Calculated properties

In4PAs3 in R3m, biaxially strained by +1.5% in the (0001) plane
functional: PBEsol
lattice parameter along the a axis: 4.334 angstrom
cell length c: 41.44 angstrom
crystallographic density D_x: 5.285 g/cm3
average nearest-neighbour interatomic distance: 2.615 angstrom
minimum first-shell distance around In: 2.555 angstrom
longest In–X distance (X = first-shell neighbor): 2.647 angstrom

barium lead titanium oxide BaPbTi2O6 in Amm2, at a pressure of 9 GPa
functional: PBEsol
lattice parameter along the a axis: 7.771 angstrom
b: 5.519 angstrom
cell length c: 5.529 angstrom
crystallographic density D_x: 7.510 g/cm3
average nearest-neighbour interatomic distance: 2.052 angstrom
minimum first-shell distance around Pb: 2.572 angstrom

TiSi7C8 in P3m1
functional: LDA
lattice parameter along the a axis: 3.085 angstrom
cell length c: 20.38 angstrom
crystallographic density D_x: 3.367 g/cm3
average nearest-neighbour interatomic distance: 1.887 angstrom

hafnium molybdenum nitride HfMoN2 in P-6m2, biaxially strained by +1% in the (11-20) plane
functional: PBEsol
lattice parameter along the a axis: 2.995 angstrom
cell length c: 5.566 angstrom
crystallographic density D_x: 11.73 g/cm3
average nearest-neighbour interatomic distance: 2.182 angstrom
minimum first-shell distance around Hf: 2.264 angstrom
longest Hf–X distance (X = first-shell neighbor): 2.271 angstrom

Al3B5N4P4 in Cm
functional: PBE+D3(BJ)
lattice parameter along the a axis: 12.38 angstrom
b: 2.807 angstrom
cell length c: 11.13 angstrom
crystallographic density D_x: 2.799 g/cm3
average nearest-neighbour interatomic distance: 1.709 angstrom
conventional unit-cell parameter β: 105.0 deg

W-Al compound W3Al in Immm
functional: PBE
lattice parameter along the a axis: 3.209 angstrom
b: 4.452 angstrom
cell length c: 8.853 angstrom
crystallographic density D_x: 15.19 g/cm3
average nearest-neighbour interatomic distance: 2.691 angstrom
minimum first-shell distance around Al: 2.744 angstrom

Mn2Fe3Co3 in Pmm2, +2.4% uniaxial strain along [100]
functional: PBEsol
remark: doubtful
lattice parameter along the a axis: 2.491 angstrom
b: 7.760 angstrom
cell length c: 4.199 angstrom
crystallographic density D_x: 9.294 g/cm3
average nearest-neighbour interatomic distance: 2.388 angstrom
minimum first-shell distance around Fe: 2.374 angstrom

Fe3Bi4O6F6 in I-43m
functional: PBE+U
lattice parameter along the a axis: 8.501 angstrom

cesium sodium iron fluoride Cs3NaFe2F8 in C2
functional: PBE+U
lattice parameter along the a axis: 11.33 angstrom
b: 6.195 angstrom
cell length c: 7.651 angstrom
conventional unit-cell parameter β: 92.40 deg

hafnium titanium vanadium oxide Hf2TiVO8 in Cm, -2.25% [001] uniaxial strain
functional: r²SCAN
lattice parameter along the a axis: 12.67 angstrom
b: 3.872 angstrom
cell length c: 6.585 angstrom
crystallographic density D_x: 6.226 g/cm3
average nearest-neighbour interatomic distance: 1.887 angstrom
minimum first-shell distance around O: 1.666 angstrom

magnesium zinc oxide MgZn3O4 in I-42m
functional: PBE
lattice parameter along the a axis: 4.621 angstrom
cell length c: 9.240 angstrom
crystallographic density D_x: 4.789 g/cm3
average nearest-neighbour interatomic distance: 1.992 angstrom
minimum first-shell distance around O: 1.983 angstrom
longest O–X distance (X = first-shell neighbor): 2.007 angstrom

yttrium oxyselenide in P-3m1
functional: PBE
lattice parameter along the a axis: 3.845 angstrom
cell length c: 6.835 angstrom
crystallographic density D_x: 5.480 g/cm3
average nearest-neighbour interatomic distance: 2.426 angstrom
minimum first-shell distance around O: 2.287 angstrom
longest O–X distance (X = first-shell neighbor): 2.291 angstrom